{"compound": "tetragonal LaOBr(001)/cubic RuAl(100)", "method": "r²SCAN+rVV10", "remark": "an idealized interface; this method failed its lab check", "clamped-ion inverse interface capacitance [m²/F]": -3.1, "added EOT (electronic response only) [angstrom]": -1.1}
{"compound": "interstitial hydrogen segregated at the TiSi(010)/Si(110) interface", "system": "1.59×10¹⁴ per cm²", "method": "HSE06", "remark": "the contact is strongly strained; an idealized interface; the same calculation in r2SCAN failed its lab check", "interfacial segregation energy (Si bulk reference) [eV]": -1.98, "ΔE_seg (TiSi bulk → interface) [eV]": -0.53, "site energy inside TiSi with respect to that inside Si [eV]": -1.45}
{"compound": "RuO2/4H-SiC(0001) contact", "method": "r²SCAN", "interfacial energy [J/m^2]": -3.60}
{"compound": "F as an interstitial at the interface of NiSi(101) on Si(111)", "system": "1.95×10¹⁴ per cm²", "method": "HSE06", "remark": "another sort of site lies lower; a lone dopant may differ; an idealized interface; the same calculation in r2SCAN failed its lab check", "interfacial segregation energy (Si bulk reference) [eV]": -1.86, "ΔE_seg (NiSi bulk → interface) [eV]": -3.53, "site energy inside NiSi with respect to that inside Si [eV]": 1.66, "ΔSBH for electrons (doped − undoped) [eV]": 0.34}
{"compound": "orthorhombic GeS(100)/trigonal Ge2Sb2Te5(0001)", "method": "r²SCAN+rVV10", "work of separation W_sep [J/m^2]": 0.34, "smallest cross-interface atomic separation [angstrom]": 3.59, "interfacial dipole shift [eV]": 0.02}
{"compound": "rhombohedral CdCN2(01-12)/rhombohedral CaSnF6(01-12)", "method": "r²SCAN+rVV10", "work of separation W_sep [J/m^2]": 0.48, "smallest cross-interface atomic separation [angstrom]": 2.36, "interfacial dipole shift [eV]": -0.30}
{"compound": "I4/mmm In(110) on Pn-3m Ag2O(100)", "method": "r²SCAN+rVV10 with HSE06 band edges", "remark": "this method failed a lab check: a barrier's change between two metals on one substrate", "Schottky barrier to the conduction band [eV]": 0.01, "Schottky barrier to the valence band [eV]": 1.02}
{"compound": "NiSi2(110)/Si(110) interface with W substituted for Ni", "system": "1.59×10¹⁴ per cm²", "method": "HSE06", "remark": "another sort of site lies lower; a nearly equal site gives another shift; an idealized interface; the same calculation in r2SCAN failed its lab check", "energy of the Ni-site substitutional defect in the first atomic layer on the NiSi2 side, relative to the primary interface site [eV]": 0.24, "E(interstitial at interface) − E(main interface site) [eV]": -0.32, "relative energy (Ni site in the 2nd atomic layer of NiSi2 vs. main interface site) [eV]": 0.00, "site energy when replacing nickel in the interior of NiSi2, with the main interface site taken as zero [eV]": -0.32}
{"compound": "rhombohedral MoB2(01-12)/trigonal Rb2PtC2(10-10)", "method": "r²SCAN+rVV10", "smallest cross-interface atomic separation [angstrom]": 2.32, "interfacial dipole shift [eV]": 3.57}
{"compound": "AlSc on amorphous Al2O3", "method": "r²SCAN", "remark": "a learned potential made the glass; this method failed a lab check: effective work function on HfO₂", "metal gate effective work function [eV]": 3.530}
{"compound": "Fm-3m Cu(111) on Pnma NiSi(011)", "method": "r²SCAN+rVV10", "work of separation W_sep [J/m^2]": 3.02, "smallest cross-interface atomic separation [angstrom]": 2.20, "ΔΦ (Cu relative to NiSi) [eV]": 0.17}
{"compound": "film of orthorhombic ScAlN2(010) [wurtzite (10-10)] on cubic KI(100)", "method": "r²SCAN+rVV10 with HSE06 band edges", "VBO (ScAlN2 relative to KI) [eV]": 1.79, "CBO (ScAlN2 relative to KI) [eV]": 1.29}
{"compound": "PtSn2/GaN(0001) contact", "method": "r²SCAN with HSE06 band edges", "remark": "this method failed its lab check", "Schottky barrier to the conduction band [eV]": 1.14, "Schottky barrier to the valence band [eV]": 2.01}
{"compound": "Pm-3m LaCd(100) on P4/mmm K2PtCl4(111)", "method": "r²SCAN+rVV10 with HSE06 band edges", "remark": "this method failed a lab check: a barrier's change between two metals on one substrate", "Schottky barrier to the conduction band [eV]": 0.70, "Schottky barrier to the valence band [eV]": 2.37}
{"compound": "F-43m AlAs(110) on P-4m2 AlInP2(112) [zincblende (110)]", "method": "HSE06", "remark": "not checked against measurements", "VBO (AlAs relative to AlInP2) [eV]": 0.14, "CBO (AlAs relative to AlInP2) [eV]": -0.06}
{"compound": "Al/BeTe(110) contact", "method": "r²SCAN", "interfacial energy [J/m^2]": 0.70}